Computed values

elementary step SiBr₂N(CH₃)₂* → SiBrN(CH₃)₂* + Br* on Si-terminated MoSi₂(10-11) (hexagonal phase) by harmonic transition-state theory on rev-vdW-DF2 (remark: this method missed its lab check on barriers; the surface itself rearranges) -> 300 °C reverse rate constant per site at unit coverages, log10(k/s⁻¹) 4.7